formula	space group	system	method	remark	result
surface-fluorinated wurtzite ZnO(0001) bearing 5.6 × 10¹⁴ bridging F/cm², after adsorption of 7.4 × 10¹⁴ HF molecules/cm²	-	1.08 nm² cell	RPBE//r2SCAN+rVV10	a rebuilt layer, which a real surface needn't reach; the polar slab has an unscreened field	modification-induced vacuum level shift, measured against the potential deep inside the slab -0.31 eV
molybdenum phosphide (MoP)	#187	freestanding nanowire (growth direction [21̄1̄0], diameter 1.58 nm), 44 atoms per repeat, as Mo22P22, 300 K, current along the wire	RPBE on rescaled r2SCAN geometries	not checked against measurements; functionals differ widely on its moments; the k-mesh may miscount a channel	G_ball 10.8 G₀; specific ballistic conductance G_b/A 0.423 ×10¹⁵ S/m²; Sharvin conductance per unit area relative to the bulk value 0.700; σ/σ_bulk (same constant τ) 0.327; majority-spin ballistic conductance fraction G_maj/(G_maj + G_min) 53 %
single Cu adatom at a B-type step on Cu(111) with 50% Ge in the edge row, at every other site	-	-	transition-state theory on r2SCAN+rVV10	this method missed its lab check on barriers; the added element's arrangement is assumed; only a scale, as the barrier is under 3 kT	per-path rate constant for adatom hopping on the terrace at 250 °C 2.1e+11 s⁻¹; per-path rate constant for adatom hopping on the terrace at 400 °C 3.5e+11 s⁻¹
4H-silicon carbide	-	H interstitial neighboring N substituting for C, on the quasi-cubic site of C, net spin 0 μB at charge +2 and 1 μB at charge +1	r2SCAN	it has rearranged away from the named sites; one charge is never the lowest (negative U); the pair isn't bound at some charges; this method missed its lab check	double donor level (+1/+2) above E_v 1.48 eV; double donor level (+1/+2) below E_c 1.13 eV
the reaction Mo(NH3)F6* → Mo(NH3)F5* + F* on Mo/N-terminated β-Mo2N(001)	-	-	RPBE//rev-vdW-DF2	this method puts whole depositions too far uphill	reaction energy with each species adsorbed separately -0.31 eV
gaseous CF3CHFCHF2	-	name: 1,1,1,2,3,3-hexafluoropropane	ωB97X-D3(BJ)	-	zero-point energy 1.602 eV
gas-phase reaction Zn(OMe)2 + H2S → Zn(OMe)(SH) + MeOH	-	-	r2SCAN-D4//PBE0-D3(BJ)	not checked against measurements	reaction enthalpy at 298 K -61.8 kJ mol⁻¹
HfN	Fm-3m	Li on Hf's site, rich limits set by the pure elements or spontaneous vacancies, ignoring other compounds	RPBE on r2SCAN geometries	not checked against measurements	solution energy of Li under Hf-rich conditions, relative to bulk Li -0.33 eV; solution energy of Li under N-rich conditions, relative to bulk Li -1.09 eV
bixbyite In2O3	Ia-3	F on O's site, charge +1	PBEsol	-	d_NN(F–In) 2.23 Å; F–In stretching force constant for the nearest In atom 2.8 eV/Å²; d(F–In) for the 2nd closest In atom 2.30 Å; k_stretch(F–In) for the 2nd closest In atom to F 1.5 eV/Å²; F–In distance (3rd nearest In atom) 2.36 Å; F–In stretching force constant for the 3rd nearest In atom 0.7 eV/Å²
the gas-phase dissociation PCl2(NCO)⁺ → PCl(NCO) + Cl⁺	-	-	ωB97M-V//ωB97X-D3(BJ)	not checked against measurements	dissociation energy (T = 0 K) 6.78 eV
polar orthorhombic (Pca21) Hf₀.₅Zr₀.₅O₂ with Ti on 6.25% of the cation sites	-	(111) film at +3% biaxial strain, one quasi-random Hf15Zr15Ti2O64 cell, uniform polarization reversal with the polar and spacer layers swapping roles	r2SCAN+rVV10	this method missed its lab check; another path to the same state is lower; real films switch at far lower fields	intrinsic coercive field from the maximum slope of the switching path, forward 9.5 MV/cm; E_c (intrinsic, max. path slope, backward) 8.7 MV/cm
cyclo[CH₂CH₂CH₂CH₂CH]/Al₃Ti(110) adsorption system (Al-terminated surface)	-	-	rev-vdW-DF2	-	smallest bond length between C of the adsorbate and Al of the surface 2.05 Å; length of the longest C-C bond within the adsorbed species 1.55 Å